First-principles data

According to LC-ωPBE, the V_O[0] defect in RuLaBa2O6 (R-3) (30-atom supercell) (remark: not the ground state; doubtful) has a computed maximum gap around the Fermi energy of 5.639 eV.

At the BEEF-vdW level, CuNbTi (P4/nmm) shows a computed band gap of 0.00 eV.

According to HSE06 hybrid DFT, NiAgO2 (C2/c) has a total magnetic moment per atom of 0.25 μ_B/atom.

According to r2SCAN meta-GGA, a neutral Bi-on-As antisite in Y3As2Bi (P-3m1) (24-atom cell, from the pure elements) has an E_f of 1.72 eV.

At the DFT (PBEsol) level, the Ni_Al defect in wurtzite AlN (P6_3mc) (site fraction 1/36) shows a total magnetic moment per cell of 3 μ_B and a maximum local spin moment of 1.610 μ_B.

According to r2SCAN meta-GGA, Nb2Cu (I4/mcm) has a cell parameter a of 6.304 Å, a c lattice constant of 4.836 Å, a ρ_calc of 8.618 g/cm3, a nearest-neighbor distance averaged over all atoms of 2.588 Å and a min. internuclear distance of 2.418 Å.

According to mBEEF, GaCo2Ir (F-43m) has a DOS within ~0.4 eV of E_F of 0.674 states/eV per atom, a degree of spin polarisation around E_F of -52.67 % and a maximum local spin moment of 1.900 μ_B.

At the HSE06 hybrid DFT level, a (100) film of CuAgW (roughly 11 Å in thickness, outermost Ag sites occupied by Ru) shows a computed band gap of 0.00 eV.